Simulation summary

Calculations on the ClCsO3(100) surface in Pmn2_1, no. 31 (t_film = 16.4 Å) with HSE06@PBE yield an EA of 0.81 eV.
Calculations on ordered Hf0.5Ti0.5O2 in P2/c, no. 13 with MACE-MPA-0 (machine-learned potential) yield an atomic volume of 13.0 Å³ per atom.
Calculations on a sheet of NbSe2 in P63/mmc (1 layer) with vdW-DF-cx yield a D(E) averaged from about 0.2 eV below to about 0.2 eV above EF of 0.889 states/eV per atom.
With PBE+D4, we obtain for the (010) surface of BiSbO4 in Cmmm (7.4 Å film) an EA of 4.74 eV.
Calculations on a neutral missing B atom (site 2 of 2) in B4ReRu in P-6m2, no. 187 (24-atom cell, μi = μi(pure element)) with PET-OMat-S (machine-learned potential) yield an E_f of 1.99 eV.
With revPBE, we obtain for a neutral missing Hf atom (site 1 of 3) in C2HfSi in P3m1, no. 156 (36-atom cell, μi = μi(pure element)) (remark: doubtful: it includes the strain energy of another functional's geometry) an E_f of 6.67 eV.
With PET-OMat-S (machine-learned potential), we obtain for the MnP-type PtSi(010) surface (t_film = 3.6 Å) a γ_surf of 1.07 J m-2.
With PBE, we obtain for the CoHfSi(110) surface in F-43m, no. 216 (t_film = 4.1 Å) a γ_surf of 1.78 J m-2.